First-principles data

1. ZnTe in P6$_4$22: PET-MAD-S 1.6 (machine-learned potential) lowest zone-center optical phonon frequency (negative if imaginary) 54.24 cm-1